Simulation summary

triclinic AgSn₈W₇O₃₂ [P1] | r2SCAN | ΔE_f: -1.87 eV/atom